Simulation summary

PET-OMat-S (machine-learned potential) gives Fe6NiPtB8 (#5) a polycrystalline shear wave velocity of 3.775 km/s and an elastic Debye temperature θ_D of 617.5 K.